Calculated properties

At the DFT (PBEsol) level, LaNi2PN in No. 63 shows a calculated band gap of 0.0 eV.
According to hybrid DFT (HSE06), B19 TiAu in Pmma has a total magnetic moment per atom of 0.7 Bohr magnetons per atom.